Calculated properties

MoSi2 in I4/mmm, Mo on Si's site paired with one Si vacancy
functional: PBEsol + transition-state theory with r2SCAN vibrations
remark: the same calculation in r2SCAN missed its lab check on diffusion in compounds; a lower path may exist; uses lower magnetic states in which it wasn't relaxed
log10 D_d ∥ c (defect diffusivity in cm²/s, T = 300 °C): -27.4